Simulation summary

With DFT (PBE), we obtain for the (010) facet of disilver sulfide (Ag2S) (No. 63) (3.5 Å slab) (remark: doubtful: it includes the strain energy of another functional's geometry) an E_surf of 0.06 J/m2.
With DFT (PBEsol), we obtain for the (11-20) facet of sodium bismuth disulfide (NaBiS2) (No. 166) (16.1 Å slab) an E_surf of 0.52 J/m2.
Calculations on the (11-20) facet of indium mononitride (InN) (10.7 Å slab) with DFT (PBE) yield an E_surf of 1.25 J/m2.
With DFT (PBE), we obtain for the (110) ordered Mg0.5Cd0.5O surface (No. 123) (11.5 Å slab) an E_surf of 0.46 J/m2.
With PBE+D3, we obtain for the (0001) phenacite-type trigermanium tetranitride surface (7.7 Å slab) (remark: doubtful: it includes the strain energy of another functional's geometry) an E_surf of 2.14 J/m2.
With DFT (PBE), we obtain for the (100) surface of RuNi (C2/m) (4.2 Å film) (remark: doubtful: it includes the strain energy of another functional's geometry) an E_surf of 2.47 J/m2.
Calculations on the (010) surface of TiTaW2 (Cmm2) (9.2 Å film) with DFT (PBE) yield an E_surf of 2.60 J/m2.
Calculations on the (100) ordered W0.5Mo0.5Si2 surface (No. 12) (11.7 Å slab) with PET-MAD-S 1.6 (machine-learned potential) yield an E_surf of 2.14 J/m2.